Simulation summary

Calculations on Zr8C4N3 (C2/m) with DFT (r2SCAN) yield a crystallographic density Dx of 6.73 g/cm3, a decomposition energy ΔEd (compound minus competing phases) of 21 meV per atom, an atomization energy per atom of 7.41 eV per atom and a D(EF) of 0.24 per eV per atom.